Calculated properties

r2SCAN+rVV10 predicts that TmMgZn in P-62m (remark: 4f levels left out) has a theoretical Eg of 0.00 eV.